Simulation summary

| compound | symmetry | theory | remark | result |
|---|---|---|---|---|
| Cs2NiPdC4N4Br2 | I4/mmm | optPBE-vdW | - | volume per atom 22.9 A^3/atom |
| Ba2MnWO6 | I4/mmm | PBE0 | not the ground state; doubtful | theoretical max. energy gap near E_F 2.654 eV |
| Mg2SnZnO4 | Pmm2 | HSE06+D3(BJ) | - | theoretical max. energy gap near E_F 1.792 eV; theoretical highest occupied to lowest unoccupied eigenvalue gap 1.792 eV |
| Al6C3N2 | R-3m | HSE06 | doubtful | theoretical max. energy gap near E_F 0.384 eV |